Ba2LuCr3O8 (P4/mmm) by r2SCAN => maximum spin magnetic moment on a single atom 2.730 μ_B
CdCoAs2O7 (C2/c) by PBE+U => calculated Eg sampled on the k-grid (possibly larger than the full-zone gap, set to 0 when less than 0.1 eV) 1.74 eV